Rb8SnGeS8 [F-43m], +1.5% uniaxial strain along [001] | HSE06@PBE | computed band gap: 3.13 eV
ordered Hf0.5Zr0.5O2 [C2/m, no. 12] | PBEsol | energy of formation: -3.50 eV per atom
ordered WS0.5Se1.5, nanosheet, in-plane uniaxial ε = +3%, ⊥ shortest lattice translation | HSE06@PBE (remark: doubtful) | electron affinity: 3.39 eV
PbLi4O4 [Cmcm, no. 63] | MACE-MPA-0 (machine-learned potential) | energy of formation: -1.72 eV per atom
CuPt-ordered GaP0.5As0.5, uniaxial strain ε = +1.5% along [11-20] | r2SCAN+D3(BJ) | lowest optical phonon at the zone centre (negative if imaginary): 72.17 cm⁻¹
Fe2PdZn [P4/mmm] | SevenNet-0 (machine-learned potential) (remark: not the ground state) | volume: 13.9 Å³ per atom
BiAlO3 [R3m], -1.2% biaxial strain in the (0001) plane | revPBE | energy relative to the unstrained cell: 3.617 meV/atom | mean in-plane stress, positive in tension: -4.091 GPa
NiCoSi4 [R-3m, no. 166] | CHGNet 0.3.0 (machine-learned potential) | volume: 13.0 Å³ per atom